Simulation summary

polar orthorhombic (Pca21) ZrO2 with Ge on 6.25% of the cation sites, (111) film at +2% biaxial strain, one quasi-random Zr30Ge2O64 cell | r2SCAN+rVV10 (remark: the polar phase is strongly distorted) | effective number of nearest neighbors of Ge 5.5 | mean bond length at Ge sites 1.915 angstrom | effective number of nearest neighbors of Zr 6.3 | mean bond length at Zr sites 2.136 angstrom | effective number of nearest neighbors of O 3.1 | mean bond length at O sites 2.116 angstrom